Computed values

## Mg2Pt2Sn (space group Immm)
r2SCAN results
interband ε2 at 3 eV: 9.9
interband ε2 at 5 eV: 6.8

## TiPtP (space group P-62m)
r2SCAN results
interband ε2 at 3 eV: 14
interband ε2 at 5 eV: 10

## BaTeSe2 (space group C222)
r2SCAN+rVV10 results
interband ε2 at 0.5 eV: 15
interband ε2 at 0.75 eV: 5.7
interband ε2 at 1 eV: 5.7
interband ε2 at 1.25 eV: 6.6
interband ε2 at 1.5 eV: 7.9
interband ε2 at 2 eV: 6.8

## BaCa2Mg3 (space group P4/mmm)
r2SCAN results
interband ε2 at 0.5 eV: 67
interband ε2 at 0.75 eV: 26
interband ε2 at 1 eV: 13
interband ε2 at 1.25 eV: 12
interband ε2 at 1.5 eV: 11
interband ε2 at 2 eV: 12